crystal	space group	case	method	remark	highest zone-center phonon frequency [cm⁻¹]
MoFr2OI5	I4mm	under uniaxial strain of -4.5% in the [110] direction, other dimensions fixed	DFT-PBEsol	not the ground state; without LO-TO splitting	957